r²SCAN+D3(BJ) predicts that the (11-20) face of ordered Hg0.25Mg0.75S0.5Se0.5 (P3m1) (thickness t = 6.2 Å) has an ionization energy of 6.12 eV.

HSE06@PBE predicts that a two-dimensional (2D) nanosheet of MoSeS (molybdenum sulfide selenide) (C2/m) (N = 2 layers) has an ionization energy of 5.42 eV.

DFT (PBEsol) gives the (001) face of HfOS (hafnium oxysulfide) (P213) (thickness t = 11.3 Å) an ionization energy of 5.16 eV.

HSE06+D3(BJ) gives the (110) face of InSb (indium antimonide) (thickness t = 6.9 Å) an ionization energy of 4.93 eV. In experiments on it, the ionisation energy is 4.84 eV (single crystal, (110) face, 1x1 surface).